When the aqueous binding of C6H4O2²⁻ to [Ge(H2O)4]²⁺ yielding [Ge(C6H4O2)(H2O)] + 3 H2O (ligand, in any protonation state: catecholate) is calculated with ωB97M-V/SMD//B3LYP-D4 with 12 explicit outer waters (remark: this method missed its lab check; the method's mean absolute error on like measurements is 2.5 log units), the log10 of the stability constant at 25 °C is 28.7 and the ΔG° of reaction at 25 °C is -164.1 kJ mol⁻¹. When HNMe2 adsorbed on α-cristobalite SiO2(101) with 4.9 NH2 per nm² (coverage 0.61 per nm², intact) is calculated with HSE06-D3//r2SCAN+rVV10 (remark: not checked against measurements; the surface is metastable, as it has a lower form), the electronic adsorption energy ΔE_ads, exothermic negative is -0.56 eV. When vacancy-mediated rhenium diffusion in TiSi (Pnma, #62) (on Ti's site, paired with a vacancy of Ti, axes b < c < a) is calculated with r²SCAN (remark: this method missed its lab check), the diffusion activation energy at constant vacancy concentration is 3.09 eV. When a V_{W}-Cl_{Se} pair in 2H-WSe2 (P63/mmc, #194) (2H polytype, at the measured lattice, charge 0, C1 but nearly Cs symmetry) is calculated with RPBE (remark: the ground state's spin is unsure), the mean separation of the defect's chlorine atom from 2 neighbouring tungsten atoms is 2.460 Å. When an O atom (neighbours Zn at 1.98 Å (which has 4 O), In at 2.22 Å (5 O), In at 2.27 Å (6 O), In at 2.29 Å (5 O); 2.83 Å from the defect) at interstitial H (charge -1; as H on metal; nearest metals In at 1.7 Å, In at 2.5 Å, In at 3.1 Å, In at 3.3 Å and In at 3.4 Å) in a-InZnO (In:Zn = 5:1) is calculated with HSE06 ΔSCF on r2SCAN geometries (remark: not checked against measurements; a learned potential made the glass; usually not the lowest form at this charge; includes a lasting rearrangement of the glass; without the cell's charged background, about 0.2 eV higher per unit of positive charge), the O 1s BE shift vs. mean O BE of the defect-free film is -0.01 eV. When C2H5 on Mo(110) with 3.6 preadsorbed PF3 per nm² (1.12 nm² cell) is calculated with rev-vdW-DF2 (remark: this method missed its lab check on clean surfaces), the energy of formation from CH4(g) and H2(g) is 0.20 eV and the adsorption energy relative to that on the clean surface (positive = destabilized) is -0.20 eV. We ran ωB97M-V//ωB97X-D3(BJ) on gaseous PtCp2 (name: bis(cyclopentadienyl)platinum) and found that its energy of the optimised cation relative to the vertically ionised molecule is -0.95 eV and its E_anion(relaxed) − E_anion(vertical attachment) for an anion that rearranges is -0.82 eV. When the aqueous cleavage of the Zn-O bond of Zn(OH)(H2O)2-OIn(OH)2(H2O) (a cluster model of an oxide of In, Ga, Zn or Sn, such as IGZO or ITO) by HF with H3O⁺ (3 further explicit waters, etchant at 1 mol/L, its parts already together, a path on which the metal first binds the new group) is calculated with ωB97M-V/C-PCM//B3LYP-D4 (remark: this method missed its lab check; the metal has fewer neighbors than in many solids, so may react far more easily than its film; the metal may hold too few waters; ωB97M-V's barriers on metals are below measured ones; forms with a further bridge, which can be much lower, were left out), the ΔG‡ at 25 °C (maximum rise in G from the reactants or any prior minimum) is 37.7 kJ mol⁻¹ and the log10 k (Eyring, per bond, k in s⁻¹, 25 °C, 1 M preassociated etchant) is 6.2. We ran ωB97M-V/SMD//B3LYP-D4 on Si-Si bond oxidation in an aqueous medium with HO2⁻ as the oxidant (silicon represented by a Si(OH)3-SiH2F cluster) (3 further explicit waters, etchant at 1 mol/L, multistep oxidation) (remark: this method missed its lab check) and found that its free energy of the pre-reaction complex with respect to the isolated reactants at 25 °C is -16.3 kJ mol⁻¹, its G_rel of the Si–O bond-forming, H-transfer transition state TS1 (25 °C, zero at separated reactants) is -7.8 kJ mol⁻¹, its intermediate Gibbs free energy w.r.t. reactants at infinite separation (unbroken bond, 25 °C) is -42.6 kJ mol⁻¹, its free energy of the second transition state (formation of the Si-O bond, cleavage of the Si-Si and O-O bonds and 3 hydrogen transfers) with respect to the isolated reactants at 25 °C is -9.1 kJ mol⁻¹ and its ΔG_PC relative to isolated reactants (T = 25 °C) is -613.7 kJ mol⁻¹. When (001) cleavage of ZrSi2 (Cmcm, #63) (C49 structure, axes c < a < b, cut between atomic planes 1.83 Å apart, with Zr and Si outermost on both sides) is calculated with r²SCAN, the unrelaxed E_sep (opening δ = 1.05 Å) is 2.355 J/m^2, the unrelaxed E_sep (opening δ = 1.4 Å) is 2.771 J/m^2, the unrelaxed E_sep (opening δ = 1.9 Å) is 3.065 J/m^2, the unrelaxed E_sep (opening δ = 2.6 Å) is 3.255 J/m^2, the unrelaxed E_sep (opening δ = 3.6 Å) is 3.385 J/m^2 and the rigid separation energy in the large-separation limit is 3.452 J/m^2. We ran harmonic transition-state theory on rev-vdW-DF2 on the reaction Ni(EtCp)2* → Ni(cyclo[C(CHCH3)CHCHCHCH])(EtCp)* + H* on Al/Ni-terminated NiAl(110) precovered with 1.8 CH3CH(CH2)CH3 per nm² (1.64 nm² cell) (remark: this method missed its lab check on clean surfaces' barriers; any barrier to entering the layer is left out; may be too fast, as any rise to the separated fragments isn't counted) and found that its log₁₀ of the reaction probability per gas-surface collision at 300 °C, without blocking by the layer is -2.1. We ran harmonic transition-state theory on rev-vdW-DF2 on the reaction BF* → B* + F* on Ir(100) (remark: this method missed its lab check on barriers) and found that its log10(k_f/s⁻¹) at 200 °C is -7.8, its log10(k_f/s⁻¹) at 300 °C is -4.2, its log10(k_f/s⁻¹) at 400 °C is -1.7 and its log10 k_b (s⁻¹ per site, unit coverages) at 300 °C is 6.6. When the reaction Al-O + NH3 → Al-NH2 + H-O of one molecule with one Al-O bond in amorphous LaAlO3 (at one 1.79 Å bond picked as typical, with the attacked Al bonded to 4 O, and the leaving O to 2 Al and 1 La at angles of 93° and 126° to the bond) is calculated with transition-state theory on r2SCAN+rVV10 (remark: not checked against measurements; a learned potential made the glass; other bonds change too; the search is unsure in glasses with a metal; includes the molecule's move from another atom, where it may react more easily; the attacked bond doesn't fully break; no tunnelling or back reaction), the log10(k/s⁻¹) at 400 °C, with the molecule already next to the bond is 5.2 and the log10(k/s⁻¹) at 900 °C, with the molecule already next to the bond is 8.8. When the band of the antisymmetric Si-C stretch of CH3 bonded to Si (mixed with the rock of CH3 bonded to Si; skeletal bend at Si bonded to two C and two N; the higher in wavenumber of 2 such; one mode per cell) at the reacting site after the step N-H* + SiMe3(NMe2) → N-SiMe2(NMe2)* + CH4 on β-Si3N4(0001) with 6.0 NH2 and 6.0 NH per nm² (1.5 nm² cell) is calculated with GGA-PBEsol (remark: not checked against measurements; the product may have lower forms; rough, from few k-points), the in-plane IR intensity per cell (x + y) is 140 km/mol. We ran LC-ωPBE + transition-state theory with a kT/h prefactor on a Si DB with three O nearest neighbours near the Si(111)/SiO2 interface (model #2) (1.2 Å into the amorphous SiO2 from interface 1, total charge 0, reaction: Si• + H2 → Si-H + H) (remark: one path at one site in one model; the same calculation in HSE06 missed its lab check) and found that its log10 of the ZPE-corrected forward rate constant in s⁻¹ at 125 °C is 8.4, its log10 of the ZPE-corrected forward rate constant in s⁻¹ at 400 °C is 10.5, its zero-point-corrected log10 of the reverse reaction rate in s⁻¹ at 125 °C is 10.4 and its zero-point-corrected log10 of the reverse reaction rate in s⁻¹ at 400 °C is 11.7. When the gas-phase proton-transfer reaction SnClF + HF → SnF2 + HCl is calculated with transition-state theory with Eckart tunneling on ωB97M-V//ωB97X-D3(BJ) (remark: this method missed its lab check on rates; overstated, as the saddle lies below the reactants), the log10 rate constant (cm3 molecule-1 s-1, 100 °C, high-P limit) is -12.4, the log10 rate constant (cm3 molecule-1 s-1, 200 °C, high-P limit) is -12.4, the log10 rate constant (cm3 molecule-1 s-1, 300 °C, high-P limit) is -12.5 and the log10 rate constant (cm3 molecule-1 s-1, 400 °C, high-P limit) is -12.5.